- CuPdF4 [P21/c]: DFT (r2SCAN) (remark: without LO-TO splitting) highest optical phonon frequency at Γ 554 cm⁻¹
- KMnCl<sub>3</sub> (potassium manganese chloride) [P4/mbm, tetragonal]: r2SCAN+U (remark: without LO-TO splitting) highest optical phonon frequency at Γ 270 cm⁻¹
- ScInO<sub>3</sub> [R-3, rhombohedral]: DFT (r2SCAN) (remark: without LO-TO splitting) highest optical phonon frequency at Γ 632 cm⁻¹
- CoSeO4·5H2O [P-1, No. 2]: r2SCAN+U+rVV10 (remark: without LO-TO splitting) highest optical phonon frequency at Γ 3662 cm⁻¹
- Ti8O15 [P-1]: r2SCAN+U (remark: without LO-TO splitting) highest optical phonon frequency at Γ 805 cm⁻¹
- CsVP<sub>2</sub>S<sub>7</sub> [C2, monoclinic]: DFT (r2SCAN) (remark: without LO-TO splitting) highest optical phonon frequency at Γ 594 cm⁻¹
- SrTi<sub>2</sub>O<sub>5</sub> [C2, monoclinic]: DFT (r2SCAN) (remark: without LO-TO splitting) highest optical phonon frequency at Γ 869 cm⁻¹
- Ba<sub>6</sub>PdS<sub>5</sub> [C2/m, monoclinic]: r2SCAN+rVV10 (remark: without LO-TO splitting) highest optical phonon frequency at Γ 215 cm⁻¹
- VO(SeO<sub>3</sub>)·H<sub>2</sub>O [P-1, triclinic]: r2SCAN+U+rVV10 (remark: without LO-TO splitting) highest optical phonon frequency at Γ 3681 cm⁻¹
- Pd7Se2 [P21/c]: DFT (r2SCAN) (remark: without LO-TO splitting) highest optical phonon frequency at Γ 222 cm⁻¹
- Bi2(CO3)3 [I213]: DFT (r2SCAN) (remark: without LO-TO splitting) highest optical phonon frequency at Γ 1499 cm⁻¹
- Cu2HgSnTe2S2 [Fmm2]: r2SCAN+rVV10 (remark: without LO-TO splitting) highest optical phonon frequency at Γ 296 cm⁻¹